{"compound": "L12 VRh₃", "system": "-1.6% isotropic strain within the (001) plane", "method": "PBEsol+SOC", "avg. Fermi velocity v_F [10⁵ m/s]": 4.729}
{"compound": "NbMoRuIr5", "space_group": "Pmm2", "method": "PBEsol", "DOS within ~0.2 eV of E_F [states/eV per atom]": 0.526}
{"compound": "Cs₃Cu₂I", "space_group": "P4/mmm, #123", "method": "HSE06", "remark": "doubtful: the gap is so narrow that the bands may be crossed or inverted", "theoretical bandgap [eV]": 0.05}
{"compound": "C16H15", "space_group": "P-1", "system": "at 1.5 GPa", "method": "DD-RSH-CAM", "theoretical bandgap [eV]": 2.32}
{"compound": "Lu₂SiSe", "space_group": "R3̄m, #166", "method": "r2SCAN", "compression modulus [GPa]": 72}
{"compound": "thiourea (CH₄N₂S) phase VI", "system": "external pressure of 1.5 GPa", "method": "HISS", "theoretical bandgap [eV]": 4.75}
{"compound": "Ni₅PbAs", "space_group": "P4/mmm, #123", "method": "PET-OMat-S (machine-learned potential)", "atomic volume [Å^3/atom]": 13.6}
{"compound": "Ga₂AlN₂P", "space_group": "Imm2, #44", "system": "+0.5% isotropic strain within the (010) plane", "method": "PET-MAD-S 1.6 (machine-learned potential)", "atomic volume [Å^3/atom]": 13.8}